{"compound": "bare Ru(0001)", "system": "C atom (bonded to 3 H and C) of intact adsorbed BuPO3H2, coverage 0.63 per nm²", "method": "PBEsol ΔSCF on r2SCAN+rVV10 geometries", "remark": "not checked against measurements", "core-level C 1s binding-energy shift (relative to C bonded to 3 H and C in gaseous BuPO3H2, after adding the adsorbate-free surface's work function) [eV]": -1.33}
{"compound": "diamond cubic Si", "space_group": "Fd-3m", "system": "Bi on Si's site next to C on Si's site, in its lowest form at each charge", "method": "r2SCAN", "lowest eigenvalue of the elastic dipole tensor in charge state 0 (positive for lattice expansion) [eV]": -7.4, "intermediate principal elastic dipole component, charge 0 (sign convention: positive = expansive) [eV]": -7.4, "maximum eigenvalue of the elastic dipole tensor Pij for q = 0 (positive = expansive) [eV]": 4.0}
{"compound": "bare Ir(111)", "system": "surface Ir atom (bonded to 9 Ir, and to I of the adsorbate; level with the adsorbate-free surface's top heavy atom; one of 5 alike) beside intact adsorbed TiI4, coverage 0.98 per nm²", "method": "RPBE ΔSCF on r2SCAN+rVV10 geometries", "remark": "its lab check passed, but had no case like this; partly dissociated, with a bond stretched by over 18%; at best metastable, as a reacted form is lower", "Ir 4f7/2 core-level binding energy (CLBE, Fermi-level reference, aligned to one measured peak) [eV]": 60.47, "Ir 4f7/2 binding energy shift relative to the substrate peak [eV]": -0.33}
{"compound": "wurtzite AlN", "space_group": "P63mc", "system": "Sc–Ge complex (Sc_Al–Ge_Al), 0 charge state, S = 1/2, symmetry close to C1", "method": "HSE06", "remark": "this charge is never the stable one", "total net spin on aluminum atoms [electrons]": 0.15, "total net spin on germanium atoms [electrons]": 0.24, "total net spin on nitrogen atoms [electrons]": 0.41, "total net spin on scandium atoms [electrons]": 0.20}
{"compound": "Ge(110) terminated with 1 ML H (one per top Ge atom) and loaded with 2.2 HCl/nm²", "system": "reaction HCl(g) → HCl(surface, split or whole), 1.36 nm² surface cell", "method": "rev-vdW-DF2//r2SCAN+rVV10", "remark": "r2SCAN+rVV10 missed its lab check on metals; a rebuilt layer, which a real surface needn't reach", "average reaction energy from zero to this coverage [eV]": -0.32, "mean reaction energy between 1.5 nm⁻² and this coverage [eV]": -0.41}
{"compound": "exchange reaction Ta(CH3O)5(g) + Si2H6(g) → TaH(CH3O)4(g) + CH3OSiH2SiH3(g)", "method": "PBE0-D3(BJ)//ωB97X-D3(BJ)", "remark": "not checked against measurements", "298 K reaction enthalpy [kJ mol⁻¹]": 49.4}
{"compound": "a-In-Zn-O (cation ratio In:Zn = 1:2)", "system": "O atom (of a hydroxyl; neighbours Zn at 1.88 Å (which has 4 O), In at 2.13 Å (5 O); H at 1.016 Å; 1.02 Å from the defect) at interstitial H (charge +1; as a hydroxyl; nearest metals Zn at 2.3 Å, In at 2.7 Å, Zn at 2.8 Å, In at 2.9 Å and Zn at 3.0 Å), spectral broadening 1 eV, measured ZnO peak used as the energy calibration standard", "method": "LAK with a full core hole on r2SCAN geometries", "remark": "such values missed their lab check; a learned potential made the glass; includes a lasting rearrangement of the glass", "O K-edge onset energy (σ = 0.25 Mb) [eV]": 532.78, "centroid energy of the O K-edge absorption spectrum between 528 and 548 eV [eV]": 539.73, "energy position of peak 1 of 3 in the O K-edge X-ray absorption near-edge structure [eV]": 534.3, "position of the 2nd of 3 oxygen K-edge absorption peaks [eV]": 538.8, "O K-edge XANES peak position (peak 3 of 3) [eV]": 545.1}
{"compound": "the reaction Al(C2H5)3(g) + 1/2 [Cu(Me-amd)]2(g) → Cu(s) + Al(Me-amd)(C2H5)2(g) + C2H4(g) + 1/2 H2(g)", "system": "Me-amd: N,N'-dimethylacetamidinate", "method": "optB88-vdW//rev-vdW-DF2", "remark": "this method missed its lab check, putting depositions too far uphill", "ΔE_elec of reaction [eV]": -1.18, "free energy change of the reaction at 200 °C, 1 bar of each gas [eV]": -1.97, "free energy change of the reaction at 300 °C, 1 bar of each gas [eV]": -2.11, "free energy change of the reaction at 400 °C, 1 bar of each gas [eV]": -2.25}
{"compound": "HfCp(NMe2)3 adsorbed on fluorinated bixbyite In2O3(111), with 3.4 bridging F per nm²", "system": "0.56 intact molecules per nm²", "method": "r2SCAN+rVV10", "remark": "a bond of the surface opens", "q_ads (Bader, net) [e]": 0.31, "change in vacuum level on adsorption [eV]": -1.05}
{"compound": "a-Ga-Zn-O (cation ratio Ga:Zn = 2:1)", "system": "Zn atom (bonded to 4 O at 1.90 to 2.09 Å), pristine structure from quench run 4", "method": "r2SCAN", "remark": "such values missed their lab check; a learned potential made the glass", "zinc-67 quadrupolar coupling C_Q [MHz]": -20.8, "quadrupole asymmetry parameter η": 0.82}
{"compound": "GaN", "space_group": "P63mc", "system": "brittle cleavage on a (10-10) plane containing an interstitial copper layer, wurtzite phase, Cu areal density 1.51 nm⁻², i.e. 1 per 4 in-plane primitive cells, no net charge, cleavage between atomic layers separated by 1.84 Å, mixed Ga/N termination on each side", "method": "r2SCAN+rVV10 on r2SCAN geometries", "remark": "not checked against measurements", "change in the work of rigid separation from the pure host value, per copper atom [eV]": -3.52, "critical stress σc for rigid cleavage, estimated at the r²SCAN peak-stress opening [GPa]": 32.2, "relative shift of the maximum traction from the pure-crystal value, estimated at the opening of maximum traction in r2SCAN [%]": -16.5}
{"compound": "aqueous reaction between the HF2⁻ anion and Si(SiH3)3-H (a cluster analogue of silicon) that breaks the Si–H bond", "system": "no further explicit solvent waters, etchant at 1 M, associative pathway", "method": "ωB97M-V/C-PCM//B3LYP-D4", "remark": "this method missed its lab check; with so few waters the separated reactants lie too high, so the etchant seems too reactive", "relative Gibbs energy of the pre-reactive complex (25 °C, separated reactants as zero) [kJ mol⁻¹]": 26.0, "free energy of the Si–F bond-forming transition state TS1 relative to the isolated reactants at 25 °C [kJ mol⁻¹]": 73.2, "Gibbs free energy of the intermediate (adduct) relative to the separated reactants at 25 °C [kJ mol⁻¹]": 54.1, "ΔG(TS2, Si–H cleavage + H transfer) vs. separated reactants at 25 °C [kJ mol⁻¹]": 76.4, "relative free energy of the product complex (PC) at 25 °C, with the sum of the isolated reactants set to zero [kJ mol⁻¹]": -49.5}
{"compound": "Ag", "space_group": "Fm-3m", "system": "Co impurity", "method": "RPBE on r2SCAN geometries", "remark": "the same calculation in r2SCAN missed its lab check on differences between solutes", "activation energy for vacancy-mediated diffusion at equilibrium, referenced to the most stable site [eV]": 1.28}
{"compound": "initial intermediate of the aqueous cleavage of the Ga-O bond in Ga(OH)F(H2O)-OGa(OH)2(H2O), a cluster model for Ga2O3, by H2O2 with its O-O bond intact", "system": "3 further explicit waters, etchant at 1 mol/L, a path on which the metal first binds the new group; at this point: with the bond whole and a new group other than water on the metal", "method": "ωB97M-V/SMD//B3LYP-D4", "Ga-O Wiberg bond order (bond to the leaving group)": 0.43, "charge of the central Ga in Knizia's intrinsic atomic orbital scheme [e]": 1.32, "q_IAO(leaving O) [e]": -0.82}
{"compound": "AuSn", "space_group": "P63/mmc", "system": "(10-10) surface, NiAs-type structure, 18.9 Å slab, relaxed in the 1×1 cell, cut between atomic planes 1.26 Å apart, with Sn outermost on both sides, for the outermost Sn atom", "method": "r2SCAN", "z − z_bulk (z along the outward surface normal) [Å]": -0.21, "lateral displacement relative to the bulk-terminated position [Å]": 0.00, "net Bader charge [e]": 0.58, "shortest Sn-Au interatomic distance [Å]": 2.846}
{"compound": "hydroxylated monoclinic HfO2(-111), with 2.3 terminal OH and 2.3 bridging OH per nm²", "system": "surface Hf atom (bonded to 6 O, and to Cl of the adsorbate; 1.5 Å below the adsorbate-free surface's top heavy atom) beside intact adsorbed SiCl2, coverage 0.76 per nm²", "method": "r2SCAN on r2SCAN+rVV10 geometries", "remark": "at best metastable, as a reacted form is lower", "Hf Bader charge (ground state) [e]": 2.66}
{"compound": "5-atom Mg cluster on α-cristobalite SiO2(101) at 4.9 F nm⁻²", "system": "unreacted adsorbed state", "method": "rev-vdW-DF2", "remark": "the same calculation in r2SCAN+rVV10 missed its lab check; the flat form may be barely stable, or a saddle; the flat form isn't level", "energy of the heaped or upright form relative to the flat-lying form [eV]": -0.47}
{"compound": "a single Pd adatom on Pt(111)", "system": "unreacted with the surface", "method": "PBEsol", "remark": "the same calculation in r2SCAN+rVV10 missed its lab check", "energy released on adsorbing a free atom from vacuum (positive if exothermic) [eV]": 3.67}
{"compound": "gas-phase ligand-exchange reaction Ir(CH2CHCH2)(CO)3 + SiH3N(CH3)2 → Ir(N(CH3)2)(CO)3 + SiH3CH2CHCH2", "method": "transition-state theory with Eckart tunneling on r2SCAN-D4//ωB97X-D3(BJ)", "remark": "not checked against measurements; a far lower saddle may exist", "log10 k at 100 °C (high-pressure limit, k in cm³ molecule⁻¹ s⁻¹)": -32.3, "log10 k at 200 °C (high-pressure limit, k in cm³ molecule⁻¹ s⁻¹)": -29.1, "log10 k at 300 °C (high-pressure limit, k in cm³ molecule⁻¹ s⁻¹)": -27.0, "log10 k at 400 °C (high-pressure limit, k in cm³ molecule⁻¹ s⁻¹)": -25.4}
{"compound": "MgZnO2", "space_group": "Pmc21", "system": "Si on Mg's site, an ordered alloy", "method": "r2SCAN with HSE06 band edges", "remark": "a further charge may be stable", "most positive stable charge [e]": 2, "lowest stable net charge [e]": 1}
{"compound": "zinc-blende InP", "space_group": "F-43m", "system": "P-on-In antisite, charge +1, Td symmetry, local vibrational mode: the 4th highest of 4, 3-fold degenerate, in a phonon gap", "method": "r2SCAN", "remark": "the structure changed as it relaxed; the cell may be too small", "mode kinetic energy fraction on the defect P": 0.34, "weight in the mode's kinetic energy distribution (KED) of a single P at 2.35 Å from the defect P, highest of 3 such atoms": 0.12, "proportion of the mode's vibrational kinetic energy localised on one P neighbour 2.35 Å from the P of the defect (2nd highest of 3 such neighbours)": 0.11, "E_kin(atom)/E_kin(mode) for one P at 2.36 Å from the defect P": 0.11, "weight in the mode's kinetic energy distribution (KED) of a single P at 2.35 Å from the defect P, 3rd highest of 3 such atoms": 0.10}
{"compound": "amorphous In-Ga-Zn oxide (In:Ga:Zn = 2:1:3)", "system": "O atom (bonded to 2 In and 2 Zn; 3.06 Å from the defect) at an O vacancy with one H 3.6 Å away (charge -1; as H on metal; the missing O was bonded to 1 In, 2 Ga and 1 Zn; the metals nearest to the vacant site are Ga at 1.3 Å, In at 1.7 Å, Zn at 2.7 Å, Ga at 3.1 Å and Zn at 3.3 Å)", "method": "HSE06 on r2SCAN geometries", "remark": "such values missed their lab check; a learned potential made the glass; metals trap two of the electrons, and in HSE06 such forms are almost never as stable as charge +1; the sign means little, as η is near 1", "NQCC C_Q for ¹⁷O [MHz]": -2.07}
{"compound": "gaseous InMe2(OSiMe3)", "system": "name: dimethyl(trimethylsiloxo)indium", "method": "G0W0@ωB97X-D3(BJ)//ωB97X-D3(BJ)", "remark": "not checked against measurements", "BE of occupied level 2 (levels counted from the highest, degeneracies grouped) [eV]": 9.8, "BE of occupied level 3 (levels counted from the highest, degeneracies grouped) [eV]": 10.0, "BE of occupied level 4 (levels counted from the highest, degeneracies grouped) [eV]": 11.2, "BE of occupied level 5 (levels counted from the highest, degeneracies grouped) [eV]": 11.6, "BE of occupied level 6 (levels counted from the highest, degeneracies grouped) [eV]": 13.2, "BE of occupied level 7 (levels counted from the highest, degeneracies grouped) [eV]": 13.7}
{"compound": "ReAl6", "space_group": "Cmcm", "system": "off-stoichiometric, +0.2 at.% Re", "method": "PBEsol + transition-state theory with r2SCAN vibrations", "remark": "the same calculation in r2SCAN missed its lab check on diffusion in compounds; a lower path may exist", "activation energy for net-transport (non-tracer) diffusion of whole formula units along the b axis at 300 °C [eV]": 2.47, "log10 of the mass-transport (not tracer) diffusion coefficient of whole formula units in cm²/s at 100 °C along the b axis": -34.9, "log10 of the mass-transport (not tracer) diffusion coefficient of whole formula units in cm²/s at 300 °C along the b axis": -23.3, "log10 of the mass-transport (not tracer) diffusion coefficient of whole formula units in cm²/s at 400 °C along the b axis": -20.0}